First-principles data

Task: estimate the r2SCAN result for an O atom (bonded to 1 In, 1 Ga and 1 Zn; 2.87 Å from the defect) at an O vacancy holding one H (charge -1; as H on metal; the missing O was bonded to 2 In, 1 Ga and 1 Zn; nearest metals In at 2.0 Å, In at 2.2 Å, Ga at 2.2 Å, Zn at 2.3 Å and Ga at 3.5 Å) in amorphous multicomponent oxide with In, Ga and Zn cations in a mole ratio of 1:3:2 (remark: not checked against measurements; a learned potential made the glass; metals trap two of the electrons, and in HSE06 such forms are almost never as stable as charge +1; without the cell's charged background, about 0.2 eV higher per unit of positive charge; with the core hole its sign may differ).
Answer: O 1s binding energy shift in the initial-state approximation, relative to the O mean in the pristine film -0.49 eV and O 1s BE shift (initial state only, same atom, defective minus pristine) -0.24 eV

Q: What does HSE06 give for the Si-vacancy pair ($\mathrm{Si_{Al}}$–$\mathrm{V_{Al}}$) in alpha-aluminum oxide (charge 0, spin 1, about C1 symmetry, nucleus: O with 4 Al at 1.85 to 2.08 Å, 2.3 Å from the atom with the most spin, mean of 2 alike)?
A: The ¹⁷O hyperfine coupling (A$_{xx}$ + A$_{yy}$ + A$_{zz}$)/3 is -16.0 MHz, the A$_{dip}$(¹⁷O) (A∥ = A$_{iso}$ + 2A_dip) is -11.5 MHz, the ¹⁷O quadrupole coupling constant is 3.38 MHz, the asymmetry parameter η is 0.69, the N↑ − N↓ in the atom's Voronoi cell is 0.132 electrons and the site-projected net spin of s character (PAW sphere) is 0.005 electrons.